When Pt<sub>2</sub>FeSbO<sub>8</sub> (Immm) is calculated with r2SCAN+U, the formation energy is -1.2 eV per atom.